Simulation summary

formula  space group  method  result
La5CoBi2  Pbam  r²SCAN+rVV10  average Bader charge of La 1.05 e; average Bader charge of Co -1.84 e; average Bader charge of Bi -1.69 e
triclinic Na5U2Cl12  No. 2  r²SCAN+U  average Bader charge of Na 0.89 e; average Bader charge of U 2.33 e; average Bader charge of Cl -0.76 e
monoclinic KPrPdO3  No. 12  r2SCAN  average Bader charge of K 0.82 e; average Bader charge of Pr 2.16 e; average Bader charge of Pd 0.75 e; average Bader charge of O -1.24 e
monoclinic CuCdGaS3  No. 8  r2SCAN  average Bader charge of Cu 0.53 e; average Bader charge of Cd 0.92 e; average Bader charge of Ga 1.29 e; average Bader charge of S -0.92 e
Fe3Sn  I4/mmm  r2SCAN  average Bader charge of Fe 0.03 e; average Bader charge of Sn -0.10 e
orthorhombic Sr3Tl2Pb  No. 65  r2SCAN  average Bader charge of Sr 1.30 e; average Bader charge of Tl -1.19 e; average Bader charge of Pb -1.53 e
rhombohedral Tl2RaO2  No. 166  r²SCAN+rVV10  average Bader charge of Tl 0.55 e; average Bader charge of Ra 1.53 e; average Bader charge of O -1.31 e
monoclinic Ba2GeSi  No. 11  r2SCAN  average Bader charge of Ba 1.13 e; average Bader charge of Ge -1.17 e; average Bader charge of Si -1.08 e